DFT results

MACE-MPA-0 (machine-learned potential) gives Ag2InGaO4 (P-31m) a bulk modulus of 113 GPa.
DFT-PBEsol gives Hf3Pd4Si4 (Immm) (constrained to the Nb3Pd4Si4 lattice) a bulk modulus of 222 GPa.
DFT-PBEsol predicts that W8Re (I4/mmm) (constrained to the Nb8Re lattice) has a bulk modulus of 218 GPa.
In the lab, S (orthorhombic, Fddd) at ambient pressure shows a bulk modulus of 7.7 GPa. DFT (r2SCAN) predicts that S (Pm-3m) (at 1.5 gigapascals) has a bulk modulus of 97 GPa.
hybrid DFT (HSE06) predicts that ZrTaN2 (Pmma) has a bulk modulus of 315 GPa.
DFT (r2SCAN) gives Sr2Ca3Ni2 (C2/m) a bulk modulus of 23 GPa.
DFT-PBEsol gives Ba5AgZn4 (P4/mmm) a bulk modulus of 25 GPa.
DFT (r2SCAN) predicts that Hf4WMn5 (P4/mmm) (remark: doubtful: the cells may be in different spin or electronic states, so their differences needn't come from the stated change) has a bulk modulus of 148 GPa.
AM05 gives Mg5RhCu (P4/mmm) a bulk modulus of 60 GPa.
hybrid DFT (HSE06) predicts that LiBC4N4 (P-43m) has a bulk modulus of 29 GPa.
DFT-PBEsol predicts that Ba2AlSbO6 (Fm-3m) has a bulk modulus of 162 GPa.
DFT (r2SCAN) gives TlAlF6 (R-3) a bulk modulus of 35 GPa.
DFT (r2SCAN) predicts that InGa5PSb5 (P3m1) has a bulk modulus of 54 GPa.
BEEF-vdW gives Pt2Zr2O (P4/mmm) a bulk modulus of 167 GPa.
DFT (r2SCAN) predicts that TbPdAl5 (P4/mmm) has a bulk modulus of 96 GPa.
DFT-PBEsol gives Sc3Au2Zn2In2 (Cm) a bulk modulus of 95 GPa.
MACE-MPA-0 (machine-learned potential) predicts that MnCoSi (P-62m) has a bulk modulus of 157 GPa.
MACE-MPA-0 (machine-learned potential) gives ScMn2Ga4 (I4/mmm) a bulk modulus of 80 GPa.
SevenNet-l3i5 (machine-learned potential) predicts that Co4Cu3Ni (Immm) has a bulk modulus of 223 GPa.
EAM (force field) gives TaW7 (Immm) a bulk modulus of 292 GPa.
DFT (r2SCAN) gives Cr3C (Pnma) a bulk modulus of 310 GPa.
DFT (r2SCAN) predicts that AuSbAs (P213) (constrained to the AuBiAs lattice) has a bulk modulus of 68 GPa.
DFT-PBEsol predicts that yavapaiite-type SrGeP2O8 (C2/m) has a bulk modulus of 82 GPa.
DFT (r2SCAN) predicts that Al2BiSbO8 (Immm) has a bulk modulus of 213 GPa.
hybrid DFT (HSE06) gives GdPdSn (P-62m) a bulk modulus of 98 GPa.
DFT-PBEsol predicts that BaSiN2 (I-42d) has a bulk modulus of 140 GPa.
In experiments on GaAs (F-43m), the bulk modulus is 75.2 GPa (300 K). MACE-MPA-0 (machine-learned potential) gives GaAs (P63/mmc) a bulk modulus of 71 GPa.
PET-OMAD-S (machine-learned potential) gives Au2ZnGeSe4 (Pmn21) a bulk modulus of 35 GPa.
r2SCAN+rVV10 gives SnWS4 (R3m) a bulk modulus of 47 GPa.
hybrid DFT (HSE06) gives Ta2Au2C (R-3m) a bulk modulus of 201 GPa.
DFT-PBEsol predicts that Ti2MoGe6 (C222) has a bulk modulus of 145 GPa.
DFT-PBEsol predicts that InAlPSb (Pmc21) has a bulk modulus of 60 GPa.